r2SCAN+rVV10 gives Ge2MoSiO6 (space group R3) a heat of formation of -1.85 eV/atom. r2SCAN gives Ca3SeTe2 (space group Immm) a heat of formation of -2.04 eV/atom. r2SCAN predicts that SrAlSi (space group Cmcm) has a heat of formation of -0.29 eV/atom. PBEsol predicts that AsBa2Br2SbSr2 (space group P2/m) has a heat of formation of -1.58 eV/atom. r2SCAN+D3(BJ) predicts that AsCa4OSb (space group I4mm) has a heat of formation of -1.95 eV/atom. r2SCAN predicts that Mo2RhIr (space group Pmmm) has a heat of formation of -0.26 eV/atom. MACE-MPA-0 (machine-learned potential) gives Cu2Ir (space group Immm) a heat of formation of 0.18 eV/atom. HSE06 gives Ni2SbSn (space group R-3m) (remark: doubtful: it relaxed to a cell whose proportions differ from the given one's by over 8%) a heat of formation of 0.02 eV/atom. PBEsol predicts that BaPd2Si (space group R-3m) has a heat of formation of -0.70 eV/atom. PBEsol predicts that Bi2LaLu5O6 (space group Cm) has a heat of formation of -2.76 eV/atom. PBEsol gives BaZn2Sn (space group R-3m) a heat of formation of -0.26 eV/atom. SOGGA11 gives Hf2NSc (space group Cmmm) a heat of formation of -0.93 eV/atom. rSCAN predicts that HgPb3S3Te (space group Pmm2) has a heat of formation of -0.45 eV/atom. r2SCAN predicts that Li3TlI4 (space group Cmmm) has a heat of formation of -1.29 eV/atom. LDA gives C4SiTi2W (space group P3m1) (remark: doubtful: it includes the strain energy of another functional's geometry) a heat of formation of 0.08 eV/atom. vdW-DF-cx predicts that AgAu2Cu5 (space group Cmmm) (remark: doubtful: it includes the strain energy of another functional's geometry) has a heat of formation of -0.02 eV/atom. r2SCAN+rVV10 gives AgAuY (space group Cmcm) a heat of formation of -0.66 eV/atom. r2SCAN predicts that MgCu2SiSe4 (space group Pmn21) has a heat of formation of -0.64 eV/atom. vdW-DF3-opt2 gives InGa5P3As3 (space group P3m1) (remark: doubtful: it includes the strain energy of another functional's geometry) a heat of formation of -0.28 eV/atom. HSE06 gives ordered PtGe0.5Si0.5 (space group Fm-3m) (remark: doubtful: it includes the strain energy of another functional's geometry) a heat of formation of -0.22 eV/atom. RPA@r2SCAN predicts that Ti2Ge (space group I4/mmm) has a heat of formation of -0.50 eV/atom. PET-OMat-S (machine-learned potential) gives DySi6Y2 (space group R-3m) a heat of formation of -0.54 eV/atom. HSE06 gives Ca2CdNSn (space group P4/mmm) (remark: doubtful: it includes the strain energy of another functional's geometry) a heat of formation of -0.45 eV/atom. PBEsol predicts that BIn3P4 (space group P-4m2) has a heat of formation of 0.02 eV/atom.